r2SCAN+rVV10 gives SiCl4 adsorbed on β-Si3N4(0001) with 6.0 Si-H and 6.0 NH per nm² (coverage 0.67 per nm², intact) a net Bader charge on the adsorbate of 0.00 e and a vacuum level shift on adsorption of -0.04 eV.
RPBE on r2SCAN geometries predicts that dissolved W in Ta₄N₃ (space group I4/mmm) (ordered compound, chemical-potential bounds set by the pure elements or by vacancy formation energy reaching zero, other compounds ignored) (remark: the same calculation in r2SCAN missed its lab check; this route is in doubt) has an equilibrium activation energy of diffusion by Ta vacancies, from its most stable site (Ta-rich) of 3.90 eV and an equilibrium activation energy of diffusion by Ta vacancies, from its most stable site (N-rich) of 3.81 eV.
r2SCAN ΔSCF predicts that the Ti_Hf defect in monoclinic hafnium oxide (space group P2₁/c) (charge 0, atom: O with 3 Hf at 2.12 to 2.20 Å and 1 Ti at 2.31 Å, 2.3 Å from the defect) (remark: such values missed their lab check) has a core-level O 1s binding-energy shift (relative to the same site in the perfect crystal) of -0.27 eV, a core-level O 1s binding-energy shift (relative to the mean over O's sites in the perfect crystal) of -0.03 eV, an initial-state part of the O 1s shift (relative to the same site in the perfect crystal) of -0.18 eV and a final-state (screening) part of the O 1s shift (relative to the same site in the perfect crystal) of -0.09 eV.
r2SCAN predicts that an O atom (neighbours Ga at 1.87 Å (which has 3 O), In at 2.12 Å (4 O), In at 2.16 Å (4 O); 1.98 Å from the defect) at an O vacancy (charge +1; the missing O was bonded to 1 In, 1 Ga and 1 Zn; nearest metals Ga at 1.5 Å, Zn at 2.0 Å, In at 2.4 Å, Zn at 3.0 Å and In at 3.6 Å) in low-density non-crystalline InGaZnO₄ (mass density 5.24 g/cm³) (remark: a learned potential made the glass; this form is never the stable one in HSE06) has a net s spin on the atom (in its PAW sphere) of 0.006 electrons and a net p spin on the atom (in its PAW sphere) of 0.060 electrons.
r2SCAN+rVV10 predicts that the etch step (*O)SiF3 + HCl(g) + H2O(g) → *OH + H2O(g) + SiClF3(g) (HCl breaking the last Si-O back bond, with H2O as the proton's relay; once the site has reacted with 1 HF) on α-quartz SiO₂(0001) slab at a geminal hydroxyl coverage of 9.7 OH/nm² (simulation box with 1.44 nm² in-plane area) has a length of the new O-H bond in the product of 0.97 Å.
RPBE ΔSCF on r2SCAN+rVV10 geometries gives an O atom (in H2O2; bonded to H and O, and to Ru of the surface) of reacted O3 (split into H2O2 (with H2 from the slab, on Ru) and O (on Ru)) on Ru(0001) fully covered with fcc-site H (coverage 0.99 × 10¹⁴ cm⁻²) (remark: not checked against measurements; other products may be lower) a core-level O 1s binding-energy shift (relative to O bonded to O in gaseous O3, after adding the adsorbate-free surface's work function) of -3.89 eV.
rev-vdW-DF2 predicts that a single P-for-Ti substitution 1.3 Å deep in the Si-terminated C49-TiSi₂(021) slab (axes a < c < b, P relaxes off the site) (remark: the real surface would probably be partly covered by its own adatoms; metastable, as the impurity lies lower away from the site) has a height of P above the clean surface's top atoms of 0.72 Å, a displacement of P from the lattice site of 2.14 Å, a distance from P to the nearest Si of 2.27 Å, a Bader charge of P of -1.08 e and a largest displacement of a host atom of 1.16 Å.
r2SCAN predicts that Sc-substituted wurtzite AlN (27.1% cation-site substitution) ((0001) film, -1% biaxial strain, one Al₃₅Sc₁₃N₄₈ SQS) (remark: the same calculation in r2SCAN+rVV10 missed its lab check) has an electromechanical coupling kt² of 11.1 %.
PBE0-D3(BJ)//ωB97X-D3(BJ) predicts that Mg(OAc) → Mg + OAc (gas phase) (remark: not checked against measurements) has a bond dissociation energy at 0 K of 3.52 eV.
optB86b-vdW on r2SCAN geometries gives vacancy-assisted Si migration in zirconium nitride (space group Fm3̄m) (occupying the N lattice site, associated with a missing N atom) (remark: the same calculation in r2SCAN missed its lab check) an activation energy of diffusion at a fixed vacancy concentration of 3.22 eV.
ωB97M-V//ωB97X-D3(BJ) gives gaseous Hf(OH)3 (name: trihydroxohafnium) (remark: not checked against measurements) a vertical ionization energy of 6.60 eV, an adiabatic ionization energy of 6.38 eV, a vertical electron affinity of 0.25 eV, an adiabatic electron affinity of 0.44 eV and an anion vertical detachment energy of 1.12 eV.
optB88-vdW//rev-vdW-DF2 gives AlH* + * → Al* + H* on Ir(111), with * a surface site (remark: the same calculation in rev-vdW-DF2 missed its lab check; an earlier saddle may be higher) an activation barrier from the adsorbed reactant of 0.22 eV.
r2SCAN+rVV10 predicts that the reaction Zn* + 2 F* + 2 CH3CN(g) → Zn vacancy + ZnF2(CH3CN)2(g) at a top Zn atom (originally bonded to 4 F and 1 O) on fluorinated wurtzite ZnO(101̄0) with 11.9 F/nm² (periodic surface cell, 1.34 nm² in area) (remark: not checked against measurements; the surface is metastable, as it has a lower form) has an overall reaction energy per atom removed of 1.49 eV.
binary-encounter-Bethe (BEB) theory on Hartree-Fock orbitals with an ωB97M-V threshold gives gaseous Sn(OMe) (name: methoxotin) (remark: not checked against measurements) a total electron-impact ionization cross section at 50 eV of 8.60 Å², a total electron-impact ionization cross section at 70 eV of 8.77 Å², a total electron-impact ionization cross section at 100 eV of 8.31 Å², a total electron-impact ionization cross section at 200 eV of 6.40 Å², a total electron-impact ionization cross section at 500 eV of 3.69 Å² and a total electron-impact ionization cross section at 1000 eV of 2.22 Å².
ωB97M-V//ωB97X-D3(BJ) predicts that the gas-phase dissociative electron attachment e⁻ + Si(SiH3)Cl → Si(SiH3) + Cl⁻ (remark: not checked against measurements) has a thermochemical threshold energy at 0 K of 0.82 eV.
ωB97M-V//ωB97X-D3(BJ) gives the gas-phase dissociation Y(tBu)Cl2 → YCl2 + tBu (remark: not checked against measurements) a bond dissociation energy at 0 K of 2.55 eV.
HSE06 predicts that interstitial As in diamond cubic Si (space group Fd-3m) (in its lowest form at each charge) has a transition level above the valence band top at a hydrostatic volume change of -1.5% (0/-1) of 0.767 eV, a transition level above the valence band top at a hydrostatic volume change of +1.5% (0/-1) of 0.792 eV, a transition level above the valence band top at +2% biaxial strain in the (001) plane in the most favourable orientation (0/-1) of 0.624 eV, a transition level above the valence band top at -1% strain under uniaxial stress along [110] in the most favourable orientation (0/-1) of 0.705 eV and a transition level above the valence band top at +1% strain under uniaxial stress along [110] in the most favourable orientation (0/-1) of 0.757 eV.
PBEsol on r2SCAN+rVV10 geometries gives a shorted capacitor of wurtzite GaN (0001) between O-ended RuO2(101) electrodes (8 cation planes thick, rutile RuO2 strained to fit the film, single domain) (remark: the same calculation in HSE06 missed its lab check; the electrode is strained by up to 5.2%; an electrode reconstructed; an interface reacted; in GaN, electron barriers came out too high and hole barriers too low) an electron barrier (interface that the polarization points away from) of 1.33 eV, an electron barrier (interface that the polarization points toward) of 0.61 eV, a hole barrier (interface that the polarization points away from) of 0.61 eV and a hole barrier (interface that the polarization points toward) of 1.33 eV.
transition-state theory on rev-vdW-DF2//r2SCAN+rVV10 (no better than guessing on published processes) predicts that the initial uptake of bis(acetylacetonato)dioxomolybdenum after the inhibitor (dimethylamino)trimethylsilane (100 Pa; a full layer wherever it stays) on bare Mo(110) surface versus an amorphous Si₃N₄ surface with 4.3 NH₂ per nm² and 4.3 NH per nm² (p_precursor = 10 Pa) (remark: this method missed its lab check on sticking probabilities; first steps on ideal surfaces, not a film's selectivity; one patch of a glass that a learned potential made; the slab has a lower form; this approach missed its lab check on selectivity; uptake on Mo(110) may be too high; uptake on Si3N4 may be too low) has a log10 of the uptake rate on Mo(110) over that on Si3N4 (150 °C) of 3.0, a log10 of the uptake rate on Mo(110) over that on Si3N4 (250 °C) of 3.8 and a log10 of the uptake rate on Mo(110) over that on Si3N4 (350 °C) of 4.2.
HSE06 predicts that the Zr_Ta defect in LiNbO3-type lithium tantalate (chemical potentials referenced to the elemental phases) (remark: a hybrid suits this metal reservoir poorly; not checked against measurements) has a formation energy with Fermi level in mid gap of -0.14 eV, a most stable charge with Fermi level in mid gap of -1 e, a formation energy with Fermi level at valence band top (charge +3) of -1.84 eV and a formation energy with Fermi level at valence band top (charge -1) of 2.61 eV.
r2SCAN+rVV10 predicts that Sr (single atom) / free-standing pristine 1L 1T-SnS₂ (remark: not checked against measurements) has a barrier to pass through the sheet from its deepest site of 2.84 eV.
scalar-relativistic CCSD(T) gives a pair of neutral Si and As atoms in vacuum (state: lowest found, energy reference: free atoms) (remark: not checked against measurements) an interaction energy (0.2 Å apart) of 8781.2 eV, an interaction energy (0.25 Å apart) of 5492.9 eV, an interaction energy (0.3 Å apart) of 3574.1 eV, an interaction energy (0.35 Å apart) of 2413.5 eV, an interaction energy (0.4 Å apart) of 1696.6 eV and an interaction energy (0.45 Å apart) of 1237.6 eV.
r2SCAN predicts that Hf interstitial migration in cubic diamond (carbon) (path: the lowest for long-range travel, charge 0) (remark: a rival form or path lies close; this method missed its lab check) has a migration barrier at a hydrostatic volume change of -1.5% of 3.455 eV, a migration barrier at a hydrostatic volume change of +1.5% of 3.330 eV, a migration barrier at -2% biaxial strain in the (001) plane in the most favourable orientation of 4.045 eV, a migration barrier at +2% biaxial strain in the (001) plane in the most favourable orientation of 3.472 eV, a migration barrier at -1% strain under uniaxial stress along [110] in the most favourable orientation of 3.412 eV and a migration barrier at +1% strain under uniaxial stress along [110] in the most favourable orientation of 3.086 eV.
r2SCAN + T-matrix and Boltzmann transport gives Nb on Si's site in zinc-blende GeSi (space group F-43m) (ordered model, charge -1, 2 unpaired electrons, no free-carrier scattering, 1e20 defects/cm³) (remark: this method missed its lab check on dopants that give free carriers; leaves out scattering by the defect's spin or reorientation; the real, disordered material conducts heat much less well) a lattice thermal conductivity at 300 K (free paths limited by boundaries to 20 nm) of 7.28 W/(m K), a lattice thermal conductivity at 300 K (free paths limited by boundaries to 100 nm) of 14.0 W/(m K) and a lattice thermal conductivity at 300 K (free paths limited by boundaries to 1000 nm) of 24.0 W/(m K).